Relaxed structures from a DFT study of interstitial O at the Ga core of the Frank partial of vacancy type in GaAs (F-43m)

They can include metastable forms and reference structures, such as a clean host or a free molecule. Learned potentials proposed many of the starting structures, and made any amorphous part.

The defect in the dipole's cell (As308Ga308O), relaxed in r2SCAN:
617
Lattice="21.3215 -21.2769 -1.8854 20.0624 21.2769 1.9412 0 0 16.0337" pbc="T T T"
Ga 26.292 -11.034 0.041
Ga 28.545 -7.611 0.036
Ga 7.864 -6.639 0.025
As 7.914 -4.169 0.02
As 35.276 -3.723 0.044
Ga 10.276 -3.616 -0.037
Ga 3.356 -2.954 0.015
Ga 37.641 -2.846 0.042
Ga 26.398 -1.201 0.004
As 3.5 -0.469 0.03
As 19.113 -18.335 0.057
Ga 21.499 -17.574 0.073
As 21.588 -15.111 0.059
Ga 23.944 -14.332 0.056
Ga 16.962 -14.082 0.053
As 23.973 -11.869 0.055
As 17.01 -11.62 0.056
Ga 19.356 -10.937 0.061
Ga 12.429 -10.397 0.055
As 26.295 -8.574 0.057
As 19.387 -8.488 0.067
As 12.444 -7.944 0.076
Ga 21.71 -7.744 0.068
Ga 14.812 -7.386 0.054
As 33.056 -7.424 0.061
Ga 35.271 -6.252 0.053
As 21.724 -5.298 0.081
As 28.518 -5.196 0.073
As 14.843 -4.956 0.063
Ga 24.029 -4.532 0.082
Ga 17.188 -4.326 0.077
Ga 30.555 -3.872 0.089
As 24.129 -2.096 0.107
As 17.23 -1.908 0.106
Ga 19.539 -1.168 0.096
Ga 12.695 -0.592 0.101
Ga 14.956 2.111 0.227
As 12.599 1.739 0.878
Ga 31.965 1.09 1.838
Ga 9.473 7.574 1.797
As 32.193 3.555 1.904
As 7.361 6.188 1.943
As 14.097 7.649 1.92
As 9.533 10.036 1.895
As 16.31 11.025 1.945
Ga 11.681 11.353 1.931
As 18.639 14.323 1.943
As 21.048 17.566 1.941
Ga 27.461 -14.286 2.04
As 13.548 -11.326 2.048
Ga 29.686 -10.617 2.035
As 8.957 -7.564 2.037
As 4.506 -3.833 2.018
Ga 6.894 -3.164 2.022
Ga 34.055 -2.912 2.041
As 7.173 -0.651 2.017
As 34.097 -0.279 1.984
Ga 4.815 0.32 2.01
Ga 38.963 0.462 2.019
Ga 25.292 1.954 2.027
As 4.97 2.822 2.001
Ga 7.376 3.61 2.016
Ga 34.577 4.069 1.962
As 25.3 4.361 2.007
As 18.538 4.525 2.049
Ga 27.643 4.936 1.969
Ga 20.826 5.305 2.028
As 34.669 6.548 1.976
As 27.724 7.367 1.966
As 20.847 7.744 1.989
Ga 30.101 7.877 1.958
Ga 23.161 8.481 1.983
Ga 16.34 8.583 1.962
As 30.123 10.331 1.967
As 23.189 10.924 1.968
Ga 25.528 11.603 1.968
Ga 18.615 11.867 1.956
As 25.563 14.052 1.961
Ga 20.979 15.106 1.952
As 22.683 -18.403 2.084
Ga 17.948 -17.481 2.059
As 25.12 -15.144 2.064
As 18.07 -15.002 2.057
Ga 20.43 -14.271 2.065
As 20.484 -11.807 2.064
As 27.474 -11.783 2.054
Ga 22.82 -11.04 2.063
Ga 15.901 -10.709 2.06
As 22.845 -8.582 2.07
As 15.922 -8.26 2.069
As 29.756 -8.145 2.068
Ga 25.156 -7.767 2.071
Ga 18.269 -7.618 2.071
Ga 11.306 -6.961 2.052
Ga 31.871 -6.744 2.071
As 25.162 -5.314 2.093
As 18.291 -5.183 2.081
As 11.321 -4.478 2.064
Ga 20.603 -4.45 2.08
Ga 27.447 -4.445 2.117
As 31.847 -4.184 2.135
Ga 13.73 -4.112 2.068
As 20.674 -2.014 2.083
As 27.64 -1.996 2.131
As 13.699 -1.718 2.082
Ga 22.976 -1.243 2.09
Ga 16.075 -1.076 2.098
As 22.983 1.184 2.052
As 16.256 1.314 2.104
Ga 18.522 2.095 2.075
Ga 13.995 5.256 2.126
As 11.57 4.742 2.537
As 12.745 1.498 3.392
Ga 29.538 -1.279 3.491
As 10.851 6.878 3.667
As 30.617 0.776 3.846
Ga 31.127 4.5 3.948
Ga 12.904 8.264 3.902
As 12.906 10.693 3.916
Ga 15.137 11.769 3.949
As 15.155 14.248 3.935
Ga 17.472 15.13 3.945
As 17.514 17.6 3.929
Ga 19.88 18.402 3.94
As 19.977 20.88 3.928
Ga 12.435 -10.388 4.039
As 12.446 -7.934 4.033
As 33.098 -7.511 4.021
Ga 7.856 -6.634 4.042
As 35.308 -3.737 4.019
Ga 3.356 -2.958 4.014
Ga 37.658 -2.845 4.041
As 3.505 -0.474 3.988
As 37.727 -0.348 4.019
Ga 1.168 0.4 3.978
Ga 35.385 0.529 3.99
As 26.37 1.13 4.037
Ga 15.04 2.113 4.037
As 8.554 2.615 4.043
As 35.63 3.064 3.977
Ga 3.751 3.655 3.987
As 28.729 4.157 3.999
As 21.917 4.453 4.038
Ga 24.224 5.191 4.033
Ga 17.431 5.348 4.049
As 31.212 6.955 3.964
Ga 33.579 7.493 3.985
As 24.273 7.622 3.987
As 17.439 7.78 3.987
Ga 26.613 8.271 3.961
Ga 19.736 8.588 3.993
As 26.642 10.707 3.964
As 19.749 11.036 3.967
Ga 29.014 11.254 3.973
Ga 22.075 11.798 3.969
As 22.121 14.255 3.958
Ga 24.474 14.97 3.966
As 19.113 -18.34 4.07
Ga 21.499 -17.579 4.087
As 21.585 -15.115 4.073
Ga 23.941 -14.337 4.072
Ga 16.953 -14.095 4.058
As 23.966 -11.872 4.07
As 17.004 -11.633 4.061
Ga 26.281 -11.033 4.062
Ga 19.349 -10.946 4.068
As 26.291 -8.571 4.08
As 19.377 -8.497 4.074
Ga 21.698 -7.755 4.074
Ga 28.527 -7.565 4.077
Ga 14.811 -7.367 4.08
Ga 35.284 -6.272 4.05
As 21.7 -5.311 4.082
As 14.835 -4.931 4.096
Ga 23.996 -4.539 4.088
Ga 17.186 -4.323 4.087
As 7.899 -4.161 4.051
As 24.049 -2.107 4.106
As 17.241 -1.905 4.082
Ga 26.312 -1.26 4.127
Ga 19.553 -1.165 4.081
Ga 12.704 -0.786 4.14
Ga 8.247 0.114 4.142
As 19.563 1.266 4.104
Ga 21.864 2.019 4.064
As 15.17 4.505 4.09
As 28.524 -5.157 4.154
Ga 10.266 -3.64 4.17
Ga 30.701 -4.042 4.316
Ga 11.027 3.091 4.253
Ga 28.572 1.875 4.748
As 10.349 -1.222 4.814
O 30.208 -2.294 4.854
Ga 9.56 7.321 5.792
As 9.598 9.867 5.845
Ga 31.984 0.945 5.926
As 32.178 3.464 5.937
As 7.348 6.146 5.905
As 13.996 7.521 5.942
Ga 11.696 11.277 5.911
As 21.047 17.56 5.947
Ga 29.717 -10.687 5.978
As 29.775 -8.22 6.043
As 8.971 -7.571 6.043
As 4.47 -3.848 6.028
Ga 34.141 -2.982 6.045
As 34.141 -0.339 5.979
Ga 4.667 0.34 6.019
Ga 38.971 0.456 6.031
As 4.953 2.822 5.991
Ga 7.376 3.599 6.016
Ga 34.549 4.047 5.978
As 25.342 4.338 6.018
Ga 27.671 5.059 6.007
Ga 20.809 5.293 6.042
As 34.659 6.529 5.99
As 27.711 7.457 5.988
As 20.857 7.736 5.993
Ga 30.105 7.888 5.971
Ga 16.25 8.514 5.981
Ga 23.169 8.482 5.989
As 30.131 10.341 5.978
As 23.188 10.924 5.975
As 16.284 10.978 5.961
Ga 25.532 11.586 5.974
Ga 18.592 11.844 5.968
As 25.561 14.039 5.972
As 18.629 14.307 5.953
Ga 20.971 15.097 5.958
As 22.694 -18.404 6.096
Ga 17.937 -17.49 6.068
As 25.137 -15.149 6.073
As 18.058 -15.011 6.066
Ga 20.417 -14.279 6.074
Ga 27.494 -14.315 6.053
As 20.471 -11.818 6.074
As 27.489 -11.811 6.051
As 13.534 -11.314 6.056
Ga 22.804 -11.051 6.074
Ga 15.895 -10.728 6.066
As 22.821 -8.597 6.08
As 15.92 -8.284 6.072
Ga 25.125 -7.784 6.082
Ga 18.263 -7.627 6.08
Ga 11.355 -7.09 6.065
Ga 31.966 -6.97 6.076
As 25.094 -5.343 6.099
As 18.284 -5.193 6.089
As 11.408 -4.662 6.078
Ga 20.596 -4.459 6.091
Ga 27.328 -4.413 6.141
Ga 13.742 -4.01 6.102
Ga 6.836 -3.165 6.053
As 20.641 -2.024 6.1
As 13.85 -1.566 6.148
Ga 22.948 -1.259 6.123
Ga 16.199 -1.032 6.1
As 6.923 -0.635 6.077
As 22.945 1.169 6.068
As 16.055 1.37 6.143
Ga 25.23 1.907 6.053
Ga 18.388 2.11 6.09
As 18.508 4.536 6.073
Ga 13.898 5.073 6.078
As 32.114 -4.517 6.176
As 27.419 -1.99 6.191
As 12.109 3.43 6.387
Ga 29.799 -1.881 6.808
Ga 28.647 1.759 7.22
As 10.38 -1.185 7.34
As 30.547 0.323 7.787
Ga 31.125 4.486 7.939
As 10.706 6.859 7.85
Ga 12.832 8.197 7.939
As 12.873 10.658 7.942
As 15.147 14.239 7.946
As 17.512 17.602 7.941
Ga 19.884 18.404 7.949
As 20.002 20.882 7.937
Ga 7.863 -6.637 8.042
As 7.914 -4.168 8.037
Ga 30.585 -3.834 7.981
Ga 10.277 -3.615 7.979
Ga 3.355 -2.955 8.033
As 3.5 -0.47 8.047
As 37.72 -0.354 8.033
Ga 8.332 0.209 7.958
Ga 1.165 0.4 8.018
Ga 35.366 0.506 7.999
As 26.415 1.153 8.042
As 8.586 2.822 8.043
As 35.621 3.041 7.981
Ga 3.77 3.653 7.996
As 28.748 4.072 7.964
As 21.92 4.452 8.041
Ga 24.224 5.191 8.004
As 31.208 6.942 7.97
Ga 33.569 7.497 7.991
As 24.268 7.622 7.997
As 17.447 7.779 7.982
Ga 26.607 8.277 8.006
Ga 19.741 8.584 7.987
As 26.637 10.709 7.99
As 19.749 11.032 7.973
Ga 29.008 11.25 7.982
Ga 15.109 11.752 7.956
Ga 22.073 11.793 7.976
As 22.111 14.248 7.966
Ga 24.46 14.959 7.971
Ga 17.467 15.129 7.953
As 19.109 -18.341 8.075
Ga 21.495 -17.578 8.091
As 21.584 -15.116 8.077
Ga 23.941 -14.337 8.074
Ga 16.937 -14.109 8.069
As 23.969 -11.874 8.072
As 16.994 -11.642 8.073
Ga 19.34 -10.953 8.078
Ga 26.289 -11.038 8.06
Ga 12.426 -10.402 8.072
As 26.293 -8.581 8.072
As 19.37 -8.503 8.085
As 12.442 -7.948 8.093
Ga 21.691 -7.756 8.087
Ga 28.537 -7.594 8.055
As 33.112 -7.529 8.112
Ga 14.81 -7.39 8.071
Ga 35.29 -6.276 8.071
As 21.692 -5.311 8.099
As 28.531 -5.185 8.093
As 14.842 -4.959 8.08
Ga 23.986 -4.53 8.11
Ga 17.186 -4.328 8.095
As 35.318 -3.744 8.075
Ga 37.663 -2.85 8.067
As 17.23 -1.909 8.122
Ga 19.54 -1.171 8.113
Ga 12.699 -0.593 8.117
As 19.563 1.26 8.066
Ga 21.861 2.017 8.069
As 15.113 4.519 8.121
Ga 17.388 5.349 8.083
As 24.043 -2.096 8.15
Ga 26.303 -1.223 8.173
Ga 14.956 2.116 8.242
Ga 10.732 4.352 8.163
As 12.6 1.738 8.895
Ga 31.849 0.913 9.849
Ga 9.475 7.557 9.815
As 32.141 3.424 9.927
As 14.092 7.652 9.946
As 9.536 10.011 9.913
Ga 29.688 -10.62 10.046
Ga 31.877 -6.748 10.049
As 31.852 -4.223 10.04
As 4.505 -3.833 10.036
Ga 6.894 -3.164 10.04
Ga 34.048 -2.936 10.043
As 7.173 -0.651 10.034
As 34.074 -0.318 9.994
Ga 4.815 0.319 10.027
Ga 38.956 0.456 10.038
Ga 25.299 1.963 10.042
As 4.97 2.82 10.018
Ga 7.376 3.606 10.033
Ga 34.524 4.012 9.977
As 25.299 4.367 10.028
Ga 27.651 4.913 9.982
Ga 20.825 5.305 10.044
As 7.36 6.18 9.961
As 34.641 6.504 9.992
As 27.725 7.351 9.982
As 20.844 7.744 10.005
Ga 30.1 7.866 9.978
Ga 23.158 8.481 9.999
Ga 16.337 8.582 9.98
As 30.121 10.323 9.986
As 23.186 10.925 9.984
As 16.308 11.024 9.965
Ga 11.705 11.277 9.969
Ga 25.525 11.607 9.984
Ga 18.613 11.867 9.973
As 25.561 14.054 9.978
As 18.638 14.323 9.962
Ga 20.978 15.106 9.969
As 21.048 17.565 9.961
As 22.683 -18.405 10.1
Ga 17.937 -17.49 10.073
As 25.12 -15.146 10.081
As 18.061 -15.012 10.073
Ga 20.422 -14.278 10.081
Ga 27.461 -14.288 10.057
As 20.476 -11.815 10.08
As 27.475 -11.786 10.069
As 13.541 -11.34 10.064
Ga 22.812 -11.047 10.078
Ga 15.893 -10.719 10.076
As 22.835 -8.591 10.085
As 15.916 -8.269 10.087
As 29.762 -8.155 10.069
Ga 25.144 -7.772 10.079
As 8.956 -7.563 10.052
Ga 18.262 -7.625 10.09
Ga 11.306 -6.961 10.068
As 25.141 -5.325 10.095
As 18.283 -5.189 10.102
As 11.322 -4.478 10.081
Ga 20.593 -4.454 10.105
Ga 27.398 -4.398 10.103
Ga 13.731 -4.113 10.086
As 20.643 -2.017 10.12
As 27.621 -1.978 10.14
As 13.701 -1.719 10.099
Ga 22.935 -1.246 10.134
Ga 16.077 -1.074 10.115
As 22.986 1.182 10.075
As 16.256 1.317 10.12
Ga 18.523 2.095 10.092
As 18.537 4.525 10.066
Ga 13.995 5.258 10.147
As 11.572 4.738 10.556
As 12.745 1.497 11.41
Ga 29.56 -1.683 11.729
As 10.852 6.872 11.691
As 30.523 0.514 11.905
Ga 12.907 8.254 11.942
As 19.974 20.878 11.946
As 12.446 -7.934 12.048
Ga 3.357 -2.958 12.034
As 3.504 -0.474 12.005
As 37.713 -0.352 12.036
Ga 1.167 0.399 11.994
Ga 35.362 0.516 11.996
As 35.616 3.047 11.99
Ga 3.751 3.654 12.003
As 28.726 4.11 12.01
Ga 31.117 4.456 11.952
Ga 24.221 5.197 12.048
As 31.207 6.922 11.976
Ga 33.568 7.476 11.997
As 24.271 7.626 12.003
As 17.438 7.781 12.005
Ga 26.612 8.271 11.969
Ga 19.734 8.588 12.01
As 12.912 10.68 11.974
As 26.642 10.707 11.977
As 19.747 11.037 11.985
Ga 29.013 11.255 11.986
Ga 15.139 11.765 11.974
Ga 22.074 11.798 11.986
As 15.158 14.244 11.967
As 22.119 14.255 11.976
Ga 24.473 14.971 11.984
Ga 17.473 15.128 11.968
As 17.517 17.597 11.959
Ga 19.881 18.401 11.963
As 19.112 -18.34 12.082
Ga 21.498 -17.58 12.102
As 21.583 -15.116 12.088
Ga 23.939 -14.338 12.088
Ga 16.946 -14.103 12.074
As 23.963 -11.874 12.085
As 17 -11.638 12.078
Ga 26.278 -11.036 12.074
Ga 19.346 -10.949 12.085
Ga 12.435 -10.389 12.053
As 26.286 -8.576 12.085
As 19.377 -8.5 12.091
Ga 21.699 -7.756 12.091
Ga 28.521 -7.577 12.07
Ga 14.81 -7.368 12.097
As 33.063 -7.445 12.056
Ga 7.857 -6.633 12.057
Ga 35.272 -6.26 12.071
As 21.704 -5.313 12.103
As 28.513 -5.181 12.105
As 14.834 -4.932 12.115
Ga 24.002 -4.541 12.099
Ga 17.185 -4.324 12.108
As 7.899 -4.161 12.068
Ga 30.552 -3.839 12.091
As 35.276 -3.734 12.05
Ga 37.637 -2.849 12.063
As 24.049 -2.11 12.141
As 17.231 -1.905 12.107
Ga 26.312 -1.264 12.058
Ga 19.54 -1.162 12.114
As 26.365 1.126 12.061
As 19.562 1.268 12.124
Ga 21.864 2.021 12.078
Ga 15.04 2.113 12.054
As 8.554 2.614 12.062
As 15.168 4.506 12.111
As 21.915 4.455 12.056
Ga 17.43 5.348 12.067
Ga 10.267 -3.639 12.187
Ga 12.704 -0.788 12.157
Ga 8.246 0.114 12.16
Ga 11.028 3.089 12.272
Ga 28.594 1.809 12.734
As 10.348 -1.222 12.831
Ga 9.559 7.33 13.812
Ga 31.948 0.893 13.901
As 32.16 3.426 13.95
As 7.349 6.15 13.923
As 9.599 9.882 13.863
Ga 11.681 11.326 13.946
Ga 29.719 -10.665 13.991
As 29.777 -8.186 14.047
As 4.472 -3.849 14.045
As 34.134 -0.327 14.008
Ga 4.667 0.341 14.036
Ga 38.966 0.455 14.043
As 4.953 2.824 14.008
Ga 7.376 3.602 14.033
Ga 34.534 4.029 13.991
As 25.341 4.343 14.033
Ga 27.671 5.06 13.999
As 34.651 6.516 14.005
As 14 7.516 13.976
As 27.71 7.458 13.993
As 20.857 7.738 14.009
Ga 30.104 7.889 13.974
Ga 16.253 8.515 14.003
Ga 23.169 8.484 14.006
As 30.13 10.341 13.988
As 23.188 10.925 13.991
As 16.286 10.979 13.986
Ga 25.533 11.586 13.988
Ga 18.594 11.844 13.989
As 25.562 14.039 13.988
As 18.63 14.307 13.976
Ga 20.972 15.097 13.978
As 21.048 17.56 13.968
As 22.695 -18.402 14.112
Ga 17.946 -17.481 14.081
As 25.138 -15.145 14.089
As 18.065 -15.002 14.082
Ga 20.425 -14.271 14.089
Ga 27.495 -14.307 14.07
As 20.48 -11.808 14.09
As 27.491 -11.8 14.066
As 13.539 -11.305 14.071
Ga 22.814 -11.038 14.089
Ga 15.901 -10.722 14.082
As 22.841 -8.58 14.095
As 15.925 -8.278 14.089
Ga 25.15 -7.76 14.09
As 8.971 -7.571 14.058
Ga 18.269 -7.623 14.097
Ga 11.355 -7.09 14.08
Ga 31.892 -6.775 14.066
As 25.149 -5.31 14.104
As 18.292 -5.189 14.108
As 11.406 -4.662 14.095
Ga 20.607 -4.456 14.11
Ga 27.405 -4.379 14.108
As 31.891 -4.257 14.092
Ga 13.74 -4.01 14.12
Ga 6.837 -3.165 14.07
Ga 34.076 -2.943 14.057
As 20.648 -2.022 14.127
As 27.707 -1.95 14.08
Ga 22.958 -1.256 14.141
Ga 16.191 -1.032 14.122
As 6.923 -0.635 14.094
As 22.943 1.171 14.088
Ga 25.224 1.914 14.058
Ga 18.385 2.113 14.107
As 18.507 4.538 14.091
Ga 13.9 5.07 14.103
Ga 20.807 5.296 14.058
As 13.845 -1.566 14.168
As 16.054 1.37 14.16
As 12.105 3.432 14.407
Ga 28.624 1.84 15.209
As 10.377 -1.185 15.357
Ga 29.636 -1.689 15.713
As 30.572 0.518 15.914
Ga 31.131 4.518 15.932
As 10.704 6.87 15.869
As 37.723 -0.35 16.048
Ga 8.331 0.21 15.975
Ga 1.166 0.402 16.033
Ga 35.38 0.527 16.019
As 35.63 3.058 15.997
Ga 3.771 3.656 16.012
As 28.748 4.127 15.98
Ga 24.224 5.194 16.019
As 31.212 6.967 15.976
Ga 33.577 7.508 16.002
As 24.269 7.624 16.014
As 17.452 7.778 16.001
Ga 12.826 8.215 15.96
Ga 26.608 8.277 16.015
Ga 19.745 8.584 16.005
As 12.864 10.683 15.963
As 26.638 10.709 16.003
As 19.753 11.031 15.991
Ga 29.009 11.251 15.995
Ga 15.107 11.763 15.976
Ga 22.076 11.793 15.994
As 15.136 14.249 15.968
As 22.114 14.248 15.984
Ga 24.462 14.958 15.988
Ga 17.46 15.13 15.973
As 17.502 17.602 15.958
Ga 19.878 18.405 15.967
As 19.999 20.882 15.952
As 26.426 1.174 16.051
As 19.561 1.262 16.082
Ga 21.856 2.022 16.083
As 8.586 2.825 16.061
As 15.117 4.512 16.141
As 21.92 4.455 16.057
Ga 17.389 5.349 16.101
Ga 10.728 4.36 16.18
